{"compound": "In2GaBi", "space_group": "P2_1/m", "method": "r2SCAN+rVV10", "worst-axis ρ0λ [×10⁻¹⁶ Ω m²]": 13.1}
{"compound": "YMgSi3", "space_group": "Cmcm", "method": "DFT (r2SCAN)", "absorption cross section per unit volume of a small sphere in water from 400 to 700 nm [μm²/μm³]": 16, "absorption cross section per unit volume of a small sphere in water from 700 to 1350 nm [μm²/μm³]": 4.8}
{"compound": "AgGa6Al", "space_group": "P-1", "method": "DFT (r2SCAN)", "interband imaginary permittivity ε″ at 0.5 eV": 141, "interband imaginary permittivity ε″ at 0.75 eV": 105, "interband imaginary permittivity ε″ at 1 eV": 81, "interband imaginary permittivity ε″ at 1.25 eV": 60, "interband imaginary permittivity ε″ at 1.5 eV": 50, "interband imaginary permittivity ε″ at 2 eV": 31}
{"compound": "Ca2Zn4SnGe3", "space_group": "P-4m2", "method": "DFT (r2SCAN)", "first-neighbor distance r(Zn–Ge) [angstrom]": 2.40, "first-neighbor distance r(Zn–Sn) [angstrom]": 2.67, "first-neighbor distance r(Ca–Ge) [angstrom]": 3.26}
{"compound": "Rb2Cu2ThSe4", "space_group": "C2/m", "method": "r2SCAN+rVV10", "conduction-band density-of-states effective mass [m_0]": 1.1, "conduction band effective density of states Nc at room temperature [cm⁻³]": 3e+19, "energy separation to the next conduction band [eV]": 0.86, "effective hole mass [m_0]": 1.0, "DOS effective mass m*_DOS (holes) [m_0]": 2.7, "effective density of states for holes at room temperature [cm⁻³]": 1.1e+20}
{"compound": "RbTi3NbO9", "space_group": "Pmn21", "method": "DFT (r2SCAN)", "calculated bandgap energy [eV]": 3.00}
{"compound": "Nb3SeS3", "space_group": "P6_3/m", "method": "DFT (r2SCAN)", "Nb 4d orbital occupancy per atom": 4.2, "band center ε_4d − EF of occupied Nb states [eV]": -2.83, "Se 4p orbital occupancy per atom": 4.4, "band center ε_4p − EF of occupied Se states [eV]": -4.71, "S 3p orbital occupancy per atom": 4.4, "band center ε_3p − EF of occupied S states [eV]": -3.96}
{"compound": "L10 CoPt", "space_group": "P4/mmm", "method": "DFT (r2SCAN)", "unscreened free-electron (Drude) plasma energy [eV]": 6.97, "unscreened plasma energy (minimum over polarisation directions) [eV]": 6.36, "localized surface plasmon resonance quality factor −ε1/ε2 at 633 nm": 0.24, "solar absorptance at zero transmittance [%]": 32, "luminous transmittance of a 10 nm thick film [%]": 16, "width of the photon-energy range with hyperbolic dispersion [eV]": 0.00}
{"compound": "HfZrTa2Sn2", "space_group": "I4mm", "method": "DFT (r2SCAN)", "ΔEf [eV per atom]": -0.34}
{"compound": "Na3Ca2BiO6", "space_group": "Fddd", "method": "r2SCAN shifted to the HSE06 gap", "refractive index na at 589 nm": 1.92, "real part of the refractive index for E ∥ b at 589 nm": 1.95, "refractive index along the c axis at 589 nm": 1.96}
{"compound": "SrSn3", "space_group": "R-3m", "method": "DFT (r2SCAN)", "Sn–Sn nearest-neighbor distance [angstrom]": 3.01, "first-neighbor distance r(Sr–Sn) [angstrom]": 3.47}
{"compound": "Sc4GeSe2", "space_group": "Cmcm", "method": "DFT (r2SCAN)", "magnetic polarization J [T]": 0.044, "spin polarization at the Fermi level [%]": 10}
{"compound": "Y2AgSi2", "space_group": "P4/mbm", "method": "DFT (r2SCAN)", "G [GPa]": 54.9, "modulus of elasticity in tension [GPa]": 136, "Poisson's ratio ν": 0.24, "mass per unit volume [g/cc]": 5.44, "hydrostatic bulk modulus [GPa]": 86.7, "universal anisotropy": 0.89}
{"compound": "Sc5PdZn4", "space_group": "P4/mmm", "method": "DFT (r2SCAN)", "Bader partial charge averaged over Sc sites [e]": 1.48, "Bader partial charge averaged over Pd sites [e]": -1.75, "Bader partial charge averaged over Zn sites [e]": -1.41}
{"compound": "La8CoAl2", "space_group": "C2/m", "method": "DFT (r2SCAN)", "density of electronic states at εF [per eV per atom]": 0.92}
{"compound": "Mg2Mn3O8", "space_group": "R-3m", "method": "hybrid DFT (HSE06)", "calculated direct band gap [eV]": 3.65}
{"compound": "Ca5YPd6", "space_group": "Cmmm", "method": "DFT (r2SCAN)", "unscreened free-electron (Drude) plasma energy [eV]": 4.35, "unscreened plasma energy (minimum over polarisation directions) [eV]": 4.17, "lowest plasmon frequency [eV]": 9.85, "localized surface plasmon resonance quality factor −ε1/ε2 at 633 nm": 1.3, "solar absorptance at zero transmittance [%]": 32, "luminous transmittance of a 10 nm thick film [%]": 48}
{"compound": "LiBiBr4", "space_group": "C2/m", "method": "r2SCAN+rVV10", "calculated direct band gap [eV]": 2.74, "calculated band gap in the presence of spin-orbit coupling [eV]": 1.89}
{"compound": "FrNiBr3", "space_group": "P6_3/mmc", "method": "r2SCAN+U+rVV10", "magnetic moment [Bohr magnetons per atom]": 0.00}
{"compound": "Mn2Pt9Zn", "space_group": "P4/mmm", "method": "DFT (r2SCAN)", "Bader partial charge averaged over Mn sites [e]": 1.13, "Bader partial charge averaged over Pt sites [e]": -0.34, "Bader partial charge averaged over Zn sites [e]": 0.80}
{"compound": "Y5AuTe4", "space_group": "I4/m", "method": "r2SCAN+rVV10", "density of electronic states at εF [per eV per atom]": 0.28}
{"compound": "CaLaCuGaO5", "space_group": "Cm", "method": "DFT (r2SCAN)", "mean Cu spin magnetic moment including the spin polarization it induces [Bohr magnetons]": 0.64}
{"compound": "NiIr2F9", "space_group": "P321", "method": "hybrid DFT (HSE06)", "maximum absolute local magnetic moment on Ni (atomic-sphere integration) [Bohr magnetons]": 1.77, "maximum absolute local magnetic moment on Ir (atomic-sphere integration) [Bohr magnetons]": 0.40}
{"compound": "RaMnO2Br", "space_group": "Cmcm", "method": "r2SCAN+U", "magnetic moment [Bohr magnetons per atom]": 0.00}